Bi$_{2}$S$_{2}$ICl [Pm] by vdW-DF3-opt2 (remark: doubtful: it includes the strain energy of another functional's geometry) → ΔH$_{mix}$ relative to BiSCl (P3m1) and BiSI (P3m1) 6.222 meV/atom